First-principles data

| Compound | Symmetry | Case | Functional | Remark | Result | observed |
|---|---|---|---|---|---|---|
| AlV2 | I4/mmm | at the lattice parameters of Nb2Al | PET-OMat-S (machine-learned potential) | - | elastic constant C44 50.16 GPa; Poisson's ratio (Hill average) 0.158; longitudinal speed of sound in a polycrystal 4.796 km/s; transverse speed of sound in a polycrystal 3.056 km/s; elastic Debye temperature 383.9 K | - |
| AlPRu3Y | P-6m2 | - | PET-OMat-S (machine-learned potential) | - | elastic constant C44 86.14 GPa; Poisson's ratio (Hill average) 0.377; longitudinal speed of sound in a polycrystal 5.418 km/s; transverse speed of sound in a polycrystal 2.407 km/s; elastic Debye temperature 318.4 K | - |
| CaPt2SnZn | P4/nmm | - | PET-OMat-S (machine-learned potential) | - | elastic constant C44 26.22 GPa; Poisson's ratio (Hill average) 0.410; longitudinal speed of sound in a polycrystal 3.361 km/s; transverse speed of sound in a polycrystal 1.315 km/s; elastic Debye temperature 161.5 K | - |
| CoN5Zr4 | I4/m | - | PET-OMat-S (machine-learned potential) | not the ground state | elastic constant C44 88.57 GPa; Poisson's ratio (Hill average) 0.300; longitudinal speed of sound in a polycrystal 7.290 km/s; transverse speed of sound in a polycrystal 3.900 km/s; elastic Debye temperature 570.6 K | - |
| Mn2PtNiN | P4/mmm | at 10 GPa | SevenNet-0 (machine-learned potential) | - | elastic constant C44 52.18 GPa; Poisson's ratio (Hill average) 0.333; longitudinal speed of sound in a polycrystal 4.758 km/s; transverse speed of sound in a polycrystal 2.381 km/s; elastic Debye temperature 361.5 K | - |
| C2Hf3N2Nb | R3m | - | PET-OMat-S (machine-learned potential) | - | elastic constant C44 177.0 GPa; Poisson's ratio (Hill average) 0.238; longitudinal speed of sound in a polycrystal 6.200 km/s; transverse speed of sound in a polycrystal 3.634 km/s; elastic Debye temperature 525.3 K | - |
| Br6Ca2Mn | R-3 | - | r2SCAN+rVV10 | - | elastic constant C44 5.53 GPa; largest spin moment on one atom 4.520 μB; Poisson's ratio (Hill average) 0.269 | - |
| TiMo3 | Fm-3m | at 5 GPa | DFT (PBEsol) | - | elastic constant C44 63.83 GPa; Poisson's ratio (Hill average) 0.356; longitudinal speed of sound in a polycrystal 6.255 km/s; transverse speed of sound in a polycrystal 2.954 km/s; elastic Debye temperature 402.1 K | - |
| VAu3 | P63/mmc | - | MACE-MPA-0 (machine-learned potential) | not the ground state | elastic constant C44 34.44 GPa; Poisson's ratio (Hill average) 0.377; longitudinal speed of sound in a polycrystal 3.406 km/s; transverse speed of sound in a polycrystal 1.512 km/s; elastic Debye temperature 196.4 K | - |
| Cu8Nb | I4/mmm | - | PET-OMat-S (machine-learned potential) | - | elastic constant C44 74.32 GPa; Poisson's ratio (Hill average) 0.389; longitudinal speed of sound in a polycrystal 4.624 km/s; transverse speed of sound in a polycrystal 1.968 km/s; elastic Debye temperature 283.6 K | - |
| O3Sc2Ti | P-3m1 | - | MACE-MPA-0 (machine-learned potential) | - | elastic constant C44 86.33 GPa; Poisson's ratio (Hill average) 0.322; longitudinal speed of sound in a polycrystal 8.052 km/s; transverse speed of sound in a polycrystal 4.124 km/s; elastic Debye temperature 619.9 K | - |
| Co5CuPt | I4mm | - | PET-OMat-S (machine-learned potential) | - | elastic constant C44 133.0 GPa; Poisson's ratio (Hill average) 0.284; longitudinal speed of sound in a polycrystal 5.177 km/s; transverse speed of sound in a polycrystal 2.842 km/s; elastic Debye temperature 414.3 K | - |
| Zn2Cd3S3Se2 | R3m | - | PET-OMat-S (machine-learned potential) | - | elastic constant C44 17.56 GPa; Poisson's ratio (Hill average) 0.331; longitudinal speed of sound in a polycrystal 4.060 km/s; transverse speed of sound in a polycrystal 2.039 km/s; elastic Debye temperature 232.5 K | - |
| MgPb4S2Se3 | R-3m | - | PET-OMat-S (machine-learned potential) | - | elastic constant C44 35.51 GPa; Poisson's ratio (Hill average) 0.294; longitudinal speed of sound in a polycrystal 3.397 km/s; transverse speed of sound in a polycrystal 1.836 km/s; elastic Debye temperature 203.5 K | - |
| As2Ga2Sr | R-3m | - | SevenNet-l3i5 (machine-learned potential) | - | elastic constant C44 22.38 GPa; Poisson's ratio (Hill average) 0.281; longitudinal speed of sound in a polycrystal 3.937 km/s; transverse speed of sound in a polycrystal 2.174 km/s; elastic Debye temperature 245.5 K | - |
| AuCo2PdPt4 | P4mm | - | EAM (force field) | - | elastic constant C44 68.73 GPa; Poisson's ratio (Hill average) 0.393; longitudinal speed of sound in a polycrystal 4.120 km/s; transverse speed of sound in a polycrystal 1.730 km/s; elastic Debye temperature 241.1 K | - |
| Ge3Ir4V | I4/mmm | - | PET-OMat-S (machine-learned potential) | - | elastic constant C44 14.13 GPa; Poisson's ratio (Hill average) 0.418 | - |
| La5P4Se | R-3m | - | PET-MAD-S 1.6 (machine-learned potential) | - | elastic constant C44 57.20 GPa; Poisson's ratio (Hill average) 0.243; longitudinal speed of sound in a polycrystal 4.815 km/s; transverse speed of sound in a polycrystal 2.805 km/s; elastic Debye temperature 306.0 K | - |
| Co3Fe5NiPt | P4mm | - | MACE-MPA-0 (machine-learned potential) | doubtful: it relaxed to a cell whose proportions differ from the given one's by over 8% | elastic constant C44 122.9 GPa; Poisson's ratio (Hill average) 0.356; longitudinal speed of sound in a polycrystal 5.332 km/s; transverse speed of sound in a polycrystal 2.523 km/s; elastic Debye temperature 367.2 K | - |
| IrRbS2 | P63/mmc | - | PET-OMat-S (machine-learned potential) | - | elastic constant C44 28.48 GPa; Poisson's ratio (Hill average) 0.265; longitudinal speed of sound in a polycrystal 4.104 km/s; transverse speed of sound in a polycrystal 2.319 km/s; elastic Debye temperature 276.2 K | - |
| Al6Ga2Ir | P-62m | - | MACE-MPA-0 (machine-learned potential) | - | elastic constant C44 24.13 GPa; Poisson's ratio (Hill average) 0.382; longitudinal speed of sound in a polycrystal 4.810 km/s; transverse speed of sound in a polycrystal 2.102 km/s; elastic Debye temperature 277.2 K | - |
| MgTl2Se4 | P-42m | - | PET-OMat-S (machine-learned potential) | - | elastic constant C44 18.13 GPa; Poisson's ratio (Hill average) 0.278; longitudinal speed of sound in a polycrystal 2.646 km/s; transverse speed of sound in a polycrystal 1.468 km/s; elastic Debye temperature 155.3 K | - |
| B2 LaMg | - | - | HSE12+SOC | - | elastic constant C44 37.27 GPa; Poisson's ratio (Hill average) 0.227 | - |
| YIr2Zn3 | P6/mmm | - | PET-OMAD-S (machine-learned potential) | - | elastic constant C44 62.87 GPa; Poisson's ratio (Hill average) 0.328; longitudinal speed of sound in a polycrystal 4.421 km/s; transverse speed of sound in a polycrystal 2.235 km/s; elastic Debye temperature 294.0 K | - |
| O3W | R-3c | - | DFT (r2SCAN) | - | elastic constant C44 56.66 GPa; Poisson's ratio (Hill average) 0.033; longitudinal speed of sound in a polycrystal 4.473 km/s; transverse speed of sound in a polycrystal 3.109 km/s; elastic Debye temperature 426.3 K | O3W (phase not stated): Debye temperature = 380 K (1 to 55 K, calorimetric, heat capacity) |
| Pb2Rh | Fm-3m | - | DFT (LDA) | - | elastic constant C44 21.81 GPa; Poisson's ratio (Hill average) 0.372; longitudinal speed of sound in a polycrystal 3.303 km/s; transverse speed of sound in a polycrystal 1.492 km/s; elastic Debye temperature 175.1 K | - |
| FePd6Sb | P4/mmm | - | PET-OMat-S (machine-learned potential) | - | elastic constant C44 61.62 GPa; Poisson's ratio (Hill average) 0.349; longitudinal speed of sound in a polycrystal 4.467 km/s; transverse speed of sound in a polycrystal 2.151 km/s; elastic Debye temperature 287.8 K | - |
| NaLiV2S4 | P-3m1 | - | PET-OMAD-S (machine-learned potential) | - | elastic constant C44 46.70 GPa; Poisson's ratio (Hill average) 0.234; longitudinal speed of sound in a polycrystal 6.543 km/s; transverse speed of sound in a polycrystal 3.855 km/s; elastic Debye temperature 516.3 K | - |
| Cu3NiPt2 | P3m1 | - | SevenNet-l3i5 (machine-learned potential) | - | elastic constant C44 51.56 GPa; Poisson's ratio (Hill average) 0.361; longitudinal speed of sound in a polycrystal 4.740 km/s; transverse speed of sound in a polycrystal 2.209 km/s; elastic Debye temperature 313.6 K | - |
| B2CeTi2 | I4/mmm | - | MACE-MPA-0 (machine-learned potential) | - | elastic constant C44 67.97 GPa; Poisson's ratio (Hill average) 0.330 | - |
| Au2LiP2Yb | P-3m1 | - | DFT (PBEsol) | - | elastic constant C44 21.60 GPa; Poisson's ratio (Hill average) 0.331; longitudinal speed of sound in a polycrystal 3.007 km/s; transverse speed of sound in a polycrystal 1.512 km/s; elastic Debye temperature 195.3 K | - |
| CuF6Rb | R-3 | - | DFT (r2SCAN) | - | elastic constant C44 3.59 GPa; Poisson's ratio (Hill average) 0.336; longitudinal speed of sound in a polycrystal 2.788 km/s; transverse speed of sound in a polycrystal 1.385 km/s; elastic Debye temperature 189.1 K | - |